SrB₆(110) in Pm3̄m, 11.8 Å thick film
functional: PBEsol
surface energy: 3.05 J/m2

GaP(110), 5.8 Å thick film
functional: LAK
remark: doubtful: it includes the strain energy of another functional's geometry
surface energy: 0.97 J/m2
experiment: surface energy = 1.9 J/m² (zinc-blende, (110) face)

bcc K(001), 10.4 Å thick film
functional: WC
remark: doubtful: it includes the strain energy of another functional's geometry
surface energy: 0.13 J/m2
experiment: K (bcc, Im-3m): mean surface energy = 0.149 J/m²

BePdF₆(112̄0) in R3̄, 7.2 Å thick film
functional: PBE
surface energy: 0.35 J/m2

trigonal SrGe₂(112̄0), 4.1 Å thick film
functional: RPBE+D3
remark: doubtful: it includes the strain energy of another functional's geometry
surface energy: 0.71 J/m2

InBr(010) in Cmcm, 6.0 Å thick film
functional: r2SCAN
remark: doubtful: it includes the strain energy of another functional's geometry
surface energy: 0.09 J/m2

TiO₂(B), (100) facet, 5.9 Å thick film
functional: rigid-ion Morse (force field)
surface energy: 1.02 J/m2
experiment: TiO2 (rutile, P42/mnm): mean surface energy = 2.2 J/m² (anhydrous surface)

Fe₂CoNi(001) in Cmcm, 4.1 Å thick film
functional: EAM (force field)
surface energy: 1.66 J/m2

Ag₂In₅(100) in C2/m, 5.0 Å thick film
functional: PBEsol
surface energy: 0.61 J/m2

NaAu₂CdGe₂(100) in Imm2, 8.6 Å thick film
functional: PBEsol
surface energy: 0.88 J/m2

B31 NiSi(001), 5.6 Å thick film
functional: PBE
surface energy: 1.86 J/m2

SrCa in P4/mmm, (110) surface, 14.4 Å film
functional: PET-OMAD-S+D3(BJ) (machine-learned potential)
surface energy: 0.51 J/m2